{"compound": "CaNi4O8", "space_group": "R-3m", "system": "-1.5% uniaxial strain along [0001], other dimensions held", "method": "HISS", "max. atomic spin moment ms [Bohr magnetons]": 1.748, "strain energy Es [meV atom⁻¹]": 1.267, "longitudinal stress in uniaxial tension (+) or compression (−) [GPa]": -2.336}